Simulation summary

Task: estimate the PBEsol result for MnCrAl2B2 [C2/m].
Answer: mean Mn–neighbor distance (6 nearest neighbors) 2.109 Å and mean Cr–neighbor distance (6 nearest neighbors) 2.120 Å

Q: What does PBEsol give for Mn3FeSn2F12 [#5]?
A: The mean Mn–neighbor distance (6 nearest neighbors) is 2.109 Å and the mean Fe–neighbor distance (6 nearest neighbors) is 2.064 Å.

Q: What does r2SCAN give for Mo2MnV2Co [#12]?
A: The mean Mn–neighbor distance (6 nearest neighbors) is 2.394 Å and the mean V–neighbor distance (6 nearest neighbors) is 2.382 Å.